First-principles data

formula, symmetry, case, functional, remark, relative energy ΔE with respect to the preferred terrace adatom site [eV]
cobalt (Co), Fm-3m, "Ag solute atom at the (111) surface, unreconstructed, with the B step (close-packed, with a triangular microfacet), on the vicinal (332) surface with terraces 11.3 Å wide, one Ag per 7.3 Å of step, with Ag as an adatom on the terrace, in an fcc hollow", PBEsol, not checked against measurements; on a coarse k-mesh, 0.00